Computed values

r2SCAN-D4/SMD//B3LYP-D4 predicts that the wet-etch step in which HF and H3O⁺ in water jointly break the Si-N bond of the SiCN cluster model SiF3-N(CH3)SiH3 (3 further explicit waters, etchant at 1 mol/L, its parts already together, associative path) (remark: this method missed its lab check) has a ΔGRC relative to isolated reactants (T = 25 °C) of 32.7 kJ/mol, a free energy of TS1 (Si–F formation with H transfer) relative to the isolated reactants at 25 °C of 49.3 kJ/mol, a ΔG of the first intermediate (adduct) vs. separated reactants at 25 °C of 28.8 kJ/mol, a relative Gibbs energy of the adduct INT2 (25 °C, separated reactants as zero) of -29.5 kJ/mol and a G_rel of the product complex (25 °C, reference: infinitely separated reactants) of -78.0 kJ/mol. r2SCAN+rVV10 gives In-doped polar orthorhombic ZrO2 (Pca2₁) with In on 6.25% of cation sites and charge-compensating vacancies on 1.56% of O sites ((111) film at 0% biaxial strain, one quasi-random Zr30In2O63 cell, lowest unconstrained path found for polarization reversal in 32 formula units) a V‡ per cation site of 34.00 Å³ and a computed band gap (at the transition state) of 3.94 eV. DFT-HSE06 gives oxygen vacancy near the HfO2/Ge(001) interface (2.4 Å into the amorphous HfO2 from interface 1, the upper (001) face of Ge against HfO2, at a site bonded to 3 Hf) (remark: one site in one model; shallow levels aren't counted; a lower structure may be missing) an equilibrium charge state for any Fermi level position in the Ge gap of 2 e. rev-vdW-DF2 predicts that an In adatom on bare TiC(100) (remark: the same calculation in r2SCAN+rVV10 missed its lab check on metal adatoms) has an adatom adsorption energy E_ads (gas-phase atom as zero, negative if bound) of -2.236 eV. rev-vdW-DF2 with spin-orbit coupling predicts that a bilayer of MoSiGeN4 (N-Si-N-Mo-N-Ge-N from the bottom) on WSi2N4 in AbBcBbA BcCaCcB stacking (sites lettered from the bottom, anions in capitals, strained to a common lattice) (remark: not checked against measurements) has an E_VBM(Γ) − E_vac (top side) of -5.707 eV, a layer 1 contribution to the VBM (layers counted from the bottom) of 98 %, a layer 2 contribution to the VBM (layers counted from the bottom) of 2 %, a K-point conduction-band minimum (CBM) measured from the upper-surface vacuum level of -4.525 eV, a contribution of layer 1 from the bottom to the conduction band minimum of 0.00 % and a contribution of layer 2 from the bottom to the conduction band minimum of 100 %. rev-vdW-DF2 predicts that the step SiH4* → SiH3* + H* on EtCp-precovered CoSi(100) (Co/Si termination, 1.9 EtCp nm⁻²) (1.56 nm² cell) (remark: this method missed its lab check on clean surfaces' barriers; the saddle has no imaginary mode on a rigid slab; the saddle is mainly another motion than the bond's breaking) has an activation energy of the reverse reaction from the separately adsorbed products of 0.44 eV and an ETS − E(gas-phase reactant) of -1.11 eV. r2SCAN+rVV10 gives the ligand transfer Cl* + SiI(CH3)3 → I* + SiCl(CH3)3, which hands I to a top Hf atom (originally bonded to 4 O and 3 Cl) on HfO2(-111) (monoclinic, chlorinated surface, 9.2 Cl/nm²) (1.31 nm² cell) (remark: not checked against measurements; includes the strain of a crowded layer) a reactant adsorption energy before reaction (negative means binding) of -0.41 eV. r2SCAN on HSE06 geometries gives the (Mg_{Hf} + N_{O}) complex in ordered Hf0.5Zr0.5O2 (space group Pc) (polar orthorhombic phase, Hf and Zr in alternate (001) planes, charge +2, spin 1/2, on the O site with 2 Hf and 1 Zr at a mean 2.11 Å, about C1 symmetry, nucleus: Mg with 6 O at 1.93 to 2.33 Å and 1 N at 2.30 Å, part of the defect, 2.3 Å from the atom with the most spin) (remark: the isotropic part lacks core polarization) an isotropic HFCC of magnesium-25 of 1.24 MHz and an axial component b of the ²⁵Mg hyperfine tensor (A∥ = A_iso + 2b) of 0.17 MHz.